DFT results

- CaZrGe2O7 in C2: HSE06 hybrid DFT calculated lowest direct bandgap 6.00 eV, calculated electronic band gap Eg with SOC included 6.00 eV
- Y4O4S3 in Amm2: HSE06 hybrid DFT calculated lowest direct bandgap 3.13 eV, calculated electronic band gap Eg with SOC included 3.13 eV, volumetric mass density 4.63 g/cm3, energy relative to competing phases 30 meV/atom